Simulation summary

PBEsol predicts that a (100)-oriented surface of ordered Cs<sub>0.5</sub>Li<sub>0.5</sub>CuBr<sub>2</sub> (I222) (film thickness 9.8 Å) has an electron affinity of 2.8 eV.
LAK gives a (100)-oriented surface of KHI<sub>2</sub> (I4/mcm) (film thickness 11.8 Å) an electron affinity of 1.9 eV.